Calculated properties

Q: What does PBEsol give for perovskite BaTiO3 with 1 Ca for Ba in 8 formula units (stress-free) (remark: not checked against measurements)?
A: The energy relative to 0.875 perovskite BaTiO3 + 0.125 perovskite CaTiO3 is 57.4 meV per formula unit.

Task: estimate the rev-vdW-DF2 result for gaseous AuC10H17N2, the monomer of Au2(C10H17N2)2 (C10H17N2 has SMILES CC1(C)CC2CC(C)(C)[N-]C2=N1) (from the crystal with space group Pbca, 4 formula units per primitive cell).
Answer: dipole moment 2.66 D